First-principles data

With rev-vdW-DF2, we obtain for SiC on Ir(211) a shortest interfacial C–Ir bond, adsorbate C to surface Ir of 1.99 angstrom, a shortest interfacial Si–Ir bond, adsorbate Si to surface Ir of 2.42 angstrom and a d(C–Si) in the adsorbate of 1.97 angstrom.